With PBEsol, we obtain for ordered YSc₀.₅Al₀.₅N₂ in R3̄m a bulk modulus of 192 GPa.